Computed values

1. Co (space group P63/mmc), in hydrostatic tension: PBEsol minimum Christoffel stiffness over all directions and polarisations (4% mean linear strain) 70.2 GPa, minimum Christoffel stiffness over all directions and polarisations (6% mean linear strain) 57.5 GPa
2. AlH2I(ads) → AlH2(ads) + I(ads) on Al-terminated NiAl(100): harmonic transition-state theory on rev-vdW-DF2 (remark: this method missed its lab check on barriers) log10 of the forward rate constant in s⁻¹ at 200 °C 11.8, log10 of the forward rate constant in s⁻¹ at 300 °C 11.9, log10 of the forward rate constant in s⁻¹ at 400 °C 12.0, log10 of the reverse rate constant in s⁻¹ at 300 °C, per site at unit coverages 8.5, log10 of the reaction probability per gas-surface collision at 300 °C 0.0
3. amorphous 5:1:3 indium-gallium-zinc oxide, In atom (bonded to 6 O at 2.12 to 2.31 Å), defect-free, quenched sample 6: HSE06 on r²SCAN geometries (remark: such values missed their lab check, which had only other elements; a learned potential made the glass; the sign means little, as η is near 1) nuclear quadrupole interaction constant C_Q(¹¹⁵In) 191 MHz
4. Ge vacancy near the SiO2 interface with fully relaxed (001)-oriented Si0.25Ge0.75, 3.3 Å into the Si0.25Ge0.75 from interface 2, at a site bonded to 3 Ge + 1 Si, Fermi level at the VBM of Si0.25Ge0.75, against Ge: HISS (remark: one site in one model; not checked against measurements) defect formation energy in charge state +1 3.96 eV, defect formation energy in charge state -3 6.56 eV
5. (101) surface of α-cristobalite SiO2 with 4.9 Q³ silanols/nm², band of the Al-O stretch of O bonded to two Al and C (mixed with the rock of CH3 bonded to C; skeletal bend at Al bonded to C and three O; one mode per cell) at the reacting site after the step O-SiMe3* + [AlMe2(OiPr)]2 → O-Al2Me3(OiPr)2* + SiMe4 (earlier: SiMe3(NMe2) binds at O-H and loses NMe2 as HNMe2), 1.6 nm² cell: rev-vdW-DF2 (remark: not checked against measurements; the product may have lower forms) IIR per cell (E ⊥ surface) 0.2 km/mol
6. non-crystalline GeS2, one CO molecule: transition-state theory on PBE0-D3(BJ) on r²SCAN+rVV10 geometries (remark: not checked against measurements; a learned potential made the glass; uncertain by an order of magnitude or more; a real film may be far more permeable; in some cells the barrier is only a lower bound for its path, or one of the path's saddles is unconfirmed, so the barrier may be too low) 5-cell median of log₁₀ permeability at 25 °C in the dilute limit, with permeability in mol·m/(m²·s·Pa) -23.3, 5-cell median of log₁₀ permeability at 200 °C in the dilute limit, with permeability in mol·m/(m²·s·Pa) -20.2, 5-cell median of log₁₀ permeability at 400 °C in the dilute limit, with permeability in mol·m/(m²·s·Pa) -18.5
7. α-aluminum(III) oxide (space group R-3c), substitutional Ni impurity at the Al site, charge -2, spin 1/2, about C1 symmetry, nucleus: Ni with 4 O at 1.97 to 2.24 Å, part of the defect and with the most spin: PBEsol on HSE06 geometries (remark: transition-metal guests' couplings missed their lab check; the orbital term is left out, and may be large) axial nickel-61 hyperfine coupling constant b (convention A∥ = a + 2b) -70.6 MHz
8. isolated slab with 6 metal-atom layers built from bulk ferroelectric Pca21 ZrO2 in the (111) orientation, polar axis c, with 1 × (OH⁻ added on the positive face and H⁺ added on the negative face), doped with 2 La for Zr and 1 O vacancy per 46 Å² cell, dopants in the middle layers: r²SCAN+rVV10 (remark: not checked against measurements; the doped film is only metastable; sensitive to the arrangement of H; its sign can depend on which middle layer the dopants took) ΔE_vac(doped) − ΔE_vac(undoped) with ΔE_vac taken as positive minus negative polar face 0.31 eV